Simulation summary

Pt3Ti3Ge2Si [P3m1, no. 156] by DD-RSH-CAM -> computed band gap 1.42 eV
ordered ZnSe0.25Te0.75 [R-3m, no. 166], in the Sn4SeTe3 lattice by HISS -> computed band gap 0.00 eV
CuY2Mg [Cmmm, no. 65] by AM05 -> computed band gap 0.00 eV
SrH2PbO2Cl2 [Cm] by r2SCAN -> computed band gap 4.03 eV
PbBr3 [C2/m, no. 12] by rev-vdW-DF2 -> computed band gap 1.68 eV
In2NP [Pmc21, no. 26] by HSE06 -> computed band gap 0.25 eV
Al3In2P4Sb [R3m, no. 160], under biaxial strain of +2% in the (11-20) plane, other dimensions fixed by HSE06 -> computed band gap 0.96 eV
Mg2CdZnSeS3 [Cm] by r2SCAN -> computed band gap 2.36 eV
ordered GaAs0.4Sb0.6 [Imm2, no. 44] by PBEsol -> computed band gap 0.00 eV
Pb2GeSiO8 [C2/m, no. 12] by B3PW91 -> computed band gap 1.60 eV
CsCl-type RuV, +1% equibiaxial strain in (110) by r2SCAN -> computed band gap 0.00 eV [experiment: unstrained RuV (CsCl type, Pm-3m): band gap 0 eV (a metal, no gap)]
ZnMgNa2SbAs [Pmm2, no. 25] by HSE06 -> computed band gap 0.88 eV